DFT results

TiSi₂(010) [Cmcm]/δ-NbN(100) | r²SCAN+rVV10 | work of separation W_sep: 2.65 J/m2 | minimum interfacial distance: 1.86 Å | contact potential difference: 1.11 eV
hexagonal Ru₇B₃(0001)/orthorhombic Y₄C₅(010) | r²SCAN+rVV10 | work of separation W_sep: 4.85 J/m2 | minimum interfacial distance: 1.54 Å | contact potential difference: 2.10 eV
cubic TlBr(110)/cubic Ge(110), lattice match 2 | r²SCAN+rVV10 | work of separation W_sep: 0.642 J/m2 | minimum interfacial distance: 2.47 Å | interface dipole Δ: -0.244 eV
α-SrTa₂O₆(100)/cubic GaAs(110) | r²SCAN+rVV10 | work of separation W_sep: 0.929 J/m2 | minimum interfacial distance: 2.02 Å | interface dipole Δ: -1.72 eV
Pnma ThSe2(100) on Fd-3m Ge(100) | r²SCAN+rVV10 | work of separation W_sep: 0.883 J/m2 | minimum interfacial distance: 2.46 Å | interface dipole Δ: 0.524 eV
cubic CdTe(110)/rhombohedral NaHoS₂(101̄4) | r²SCAN+rVV10 | work of separation W_sep: 0.317 J/m2 | minimum interfacial distance: 2.64 Å | interface dipole Δ: 0.367 eV
orthorhombic CaCl₂(100)/cubic GaAs(110), lattice match 2 | r²SCAN+rVV10 | work of separation W_sep: 0.403 J/m2 | minimum interfacial distance: 2.32 Å | interface dipole Δ: 0.455 eV
R-3c GaF3(10-14) on Pm-3m SrTiO3(110) | r²SCAN+rVV10 | work of separation W_sep: 2.04 J/m2 | minimum interfacial distance: 1.79 Å | interface dipole Δ: 2.92 eV
R-3m Sr2NBr(0001) on P63/mmc WSe2(0001) | r²SCAN+rVV10 | work of separation W_sep: 0.175 J/m2 | minimum interfacial distance: 3.61 Å | interface dipole Δ: -0.0659 eV
NaCl-type ThGe(100)/hexagonal Ho(0001) | r²SCAN+rVV10 | work of separation W_sep: 2.38 J/m2 | minimum interfacial distance: 2.98 Å | contact potential difference: 0.513 eV
P63/mmc Sr(0001) on Pm-3m RuAl(110) | r²SCAN+rVV10 | work of separation W_sep: 2.20 J/m2 | minimum interfacial distance: 2.81 Å | contact potential difference: -1.99 eV
hexagonal V₂AlC(0001)/spinel Mg₂GeO₄(111) | r²SCAN+rVV10 (remark: this method failed a lab check: work of separation) | work of separation W_sep: 3.95 J/m2
hexagonal MgB₂(101̄1)/tetragonal Na₂HgO₂(110) | r²SCAN+rVV10 (remark: this method failed a lab check: work of separation) | work of separation W_sep: 3.30 J/m2
cubic Rb₂PtCl₆(111)/cubic Rb₂SnCl₆(111) | r²SCAN+rVV10 | work of separation W_sep: 0.347 J/m2 | minimum interfacial distance: 3.48 Å | interface dipole Δ: 0.0227 eV
Fm-3m TaN(100) on Fm-3m KCl(100) | r²SCAN+rVV10 (remark: this method failed a lab check: work of separation) | work of separation W_sep: 0.464 J/m2
rock-salt NdTe(100)/fcc Pt(100) | r²SCAN+rVV10 | work of separation W_sep: 3.11 J/m2 | minimum interfacial distance: 2.61 Å | contact potential difference: -2.73 eV